Calculated properties

* amorphous SiO2 surface with 4.1 OH nm⁻², etch step (*O)3Si(OH) + HF(g) + H2O(g) → (*O)3SiF + H2O(g) + H2O(g) (HF replacing OH, with H2O as the proton's relay), one Si at the site coordinated before the step to O at 1.60, 1.63, 1.64 and 1.64 Å, 1.45 nm² simulation cell: HSE06-D3(BJ)//r2SCAN+rVV10 (remark: r2SCAN+rVV10 missed its lab check on barriers; one patch of a glass that a learned potential made; one site of one small amorphous model; the surface is metastable, as it has a lower form) E(TS) − E(adsorbed state) 0.90 eV, ΔETS (relative to the separated reactants) -0.42 eV, backward barrier from the adsorbed product state 0.79 eV, overall barrier including desorption (largest rise from any state to a later one) 1.04 eV
* (111) CaF2, ligand transfer F* + AlCl(CH3)2 → Cl* + AlF(CH3)2, which hands Cl to a top Ca atom (originally bonded to 7 F), cell area 1.52 nm²: rev-vdW-DF2//r2SCAN+rVV10 (remark: r2SCAN+rVV10 missed its lab check on barriers; a higher saddle may lie on the way; a lower path may exist) E(TS) − E(adsorbed state) 0.85 eV, ΔETS (relative to the separated reactants) -0.65 eV, backward barrier from the adsorbed product state 1.28 eV, overall barrier including desorption (largest rise from any state to a later one) 1.58 eV
* otherwise H-passivated Si(001)-2×1 surface, reaction SnCl4(g) → SnCl3* + Cl* (dissociative adsorption) at neighbouring atoms of two dimers in one row (bare Ge and bare Ge), surface supercell of 2.36 nm²: r2SCAN+rVV10 (remark: this method missed its lab check on barriers; no saddle was found) activation energy from the start of the reaction path 0.00 eV
* Si(100)-(2×1) with OH-Si-Si-H dimers, all oriented the same way along the row, reaction O-H* + O-MoO2Cl* → (O)2MoO2* + HCl (later ligand exchange; following O-H* + MoO2Cl2 → O-MoO2Cl* + HCl; the grafted Mo is bonded to one O of the surface), surface supercell of 1.18 nm²: rev-vdW-DF2//r2SCAN+rVV10 (remark: r2SCAN+rVV10 missed its lab check on barriers) ΔE‡ 0.85 eV, backward barrier from the adsorbed products 0.35 eV
* a-Al2O3 with a surface OH coverage of 7.2 per nm², reaction O-H* + Si3H8 → O-SiH2(SiH3)* + SiH4, supercell area of 1.11 nm²: rev-vdW-DF2//r2SCAN+rVV10 (remark: r2SCAN+rVV10 missed its lab check on barriers; a higher saddle may lie on the way; includes a surface proton's move; one patch of a glass that a learned potential made; other bonds change too; the slab has a lower form) surface reaction barrier starting from the adsorbed state 1.09 eV
* amorphous TiO2 with 4.1 OH per nm², reaction O-H* + MoO2Cl2 → O-MoOCl2(OH)*, 1.46 nm² cell: HSE06-D3(BJ)//r2SCAN+rVV10 (remark: r2SCAN+rVV10 missed its lab check on barriers; a lower path may exist; one patch of a glass that a learned potential made) surface reaction barrier starting from the adsorbed state 1.40 eV, saddle-point energy relative to the isolated reactants -0.02 eV
* β-Si3N4(0001) passivated by 6.0 NH2 and 6.0 NH per nm², etch step (*N)2(*NH)Si(NH2) + HF(g) + NH3(g) → (*N)(*NH)SiF(NH2) + *NH + NH3(g) (HF breaking the Si-N back bond (to *N), with NH3 as the proton's relay), cell area 1.50 nm²: ωB97M-V//r2SCAN+rVV10 (remark: r2SCAN+rVV10 missed its lab check on barriers) E(TS) − E(adsorbed state) 1.68 eV, ΔETS (relative to the separated reactants) 0.61 eV
* (01-12) InF3, ligand transfer F* + HCl → Cl* + HF, which hands Cl to a top In atom (originally bonded to 6 F), cell area 1.17 nm²: ωB97M-V//r2SCAN+rVV10 (remark: r2SCAN+rVV10 missed its lab check on barriers) E(TS) − E(adsorbed state) 0.11 eV, ΔETS (relative to the separated reactants) -0.23 eV, backward barrier from the adsorbed product state 0.70 eV, overall barrier including desorption (largest rise from any state to a later one) 0.60 eV
* hydroxylated monoclinic HfO2(001), with 7.6 bridging OH per nm², etch step *Hf + *OH + HCl(g) + H2O(g) → *Hf-Cl + H2O(g) + H2O(g) (HCl turning OH into H2O, with H2O as the proton's relay), 1.06 nm² cell: r2SCAN+rVV10 (remark: not checked against measurements; no saddle was found) activation energy from the initial state 0.00 eV
* (2×2)-O/Ru(0001) with 1/4 ML of O at hcp sites, reaction Hf(NEtMe)4 → C12H31HfN4* + H* (by C-H scission, on the surface's metal atoms; Hf(NEtMe)4 = tetrakis(ethylmethylamido)hafnium), supercell area of 1.01 nm²: r2SCAN+rVV10 (remark: this method missed its lab check on barriers; crowded by its periodic images) surface reaction barrier starting from the adsorbed state 0.39 eV, saddle-point energy relative to the isolated reactants -2.73 eV
* H/O/TiN(111) with a full O layer on the next-layer N sites and an H:O ratio of 1:3, H sitting on O, reaction O-H* + WF6 → O-WF5* + HF, supercell area of 0.93 nm²: optB88-vdW//r2SCAN+rVV10 (remark: r2SCAN+rVV10 missed its lab check on barriers; crowded by its periodic images; the adsorbed molecule is an ion) surface reaction barrier starting from the adsorbed state 0.75 eV
* H-terminated Ge(100)-(2×1), one H per surface dimer atom, reaction SnCl4 → SnCl3* + Cl*, supercell area of 1.28 nm²: rev-vdW-DF2//r2SCAN+rVV10 (remark: r2SCAN+rVV10 missed its lab check on barriers; a lower path may exist) surface reaction barrier starting from the adsorbed state 1.22 eV, saddle-point energy relative to the isolated reactants 0.85 eV